## Pd2TeSe6 (P-31m)
PBEsol results
remark: without LO-TO splitting
highest zone-center phonon: 206 cm⁻¹

## SrCuSBr (P4/nmm)
OFR2 results
remark: doubtful
hole mass (harmonic mean over directions): 1.077 m_e